Calculated properties

formula & symmetry & theory & result \\
\hline
Cu5 Ga1 Zn7 & #44 & r2SCAN & mean Bader charge (Cu) -0.24 e; mean Bader charge (Zn) 0.14 e; mean Bader charge (Ga) 0.20 e \\
At1 H2 La1 & #59 & r2SCAN & mean Bader charge (La) 1.85 e; mean Bader charge (H) -0.63 e; mean Bader charge (At) -0.60 e \\
Ge1 Se4 Sr3 & #31 & r2SCAN+rVV10 & mean Bader charge (Sr) 1.50 e; mean Bader charge (Ge) 0.70 e; mean Bader charge (Se) -1.30 e \\
Cu3 F12 Li1 Rb4 & #139 & r2SCAN & mean Bader charge (Rb) 0.90 e; mean Bader charge (Li) 0.94 e; mean Bader charge (Cu) 1.52 e; mean Bader charge (F) -0.76 e \\
Nb1 Ru1 Ta14 & #65 & r2SCAN & mean Bader charge (Ta) 0.10 e; mean Bader charge (Nb) 0.14 e; mean Bader charge (Ru) -1.50 e \\
Ni3 Rh1 & #12 & r2SCAN & mean Bader charge (Ni) 0.09 e; mean Bader charge (Rh) -0.28 e \\
Ga4 Hf2 V3 & #14 & r2SCAN & mean Bader charge (Hf) 1.38 e; mean Bader charge (V) 0.74 e; mean Bader charge (Ga) -1.24 e \\
Ag3 Ba2 Ga1 Zn4 & #115 & r2SCAN & mean Bader charge (Ba) 1.26 e; mean Bader charge (Ag) -0.61 e; mean Bader charge (Zn) -0.09 e; mean Bader charge (Ga) -0.35 e \\
Pd4 Pt3 V1 & #71 & r2SCAN & mean Bader charge (V) 1.42 e; mean Bader charge (Pd) -0.04 e; mean Bader charge (Pt) -0.42 e \\
Cs2LiAlBi2 & Ibam & r2SCAN+rVV10 & mean Bader charge (Cs) 0.67 e; mean Bader charge (Li) 0.87 e; mean Bader charge (Al) 1.34 e; mean Bader charge (Bi) -1.77 e \\
V6O7F5 & Pm & r2SCAN+U & mean Bader charge (V) 2.04 e; mean Bader charge (O) -1.19 e; mean Bader charge (F) -0.78 e \\
In7 Pd2 Sc1 & #139 & r2SCAN & mean Bader charge (Sc) 1.39 e; mean Bader charge (Pd) -0.91 e; mean Bader charge (In) 0.06 e \\
Al1 Cu6 Hf1 & #25 & r2SCAN & mean Bader charge (Hf) 1.56 e; mean Bader charge (Cu) -0.53 e; mean Bader charge (Al) 1.61 e \\
AuBe5-type GdCu5 & - & r2SCAN & mean Bader charge (Gd) 1.47 e; mean Bader charge (Cu) -0.29 e \\
Ca2IrAl3 & P63/mmc & r2SCAN & mean Bader charge (Ca) 1.30 e; mean Bader charge (Ir) -4.01 e; mean Bader charge (Al) 0.47 e \\
Y4AuO7 & C2/m & r2SCAN & mean Bader charge (Y) 2.21 e; mean Bader charge (Au) 0.71 e; mean Bader charge (O) -1.37 e \\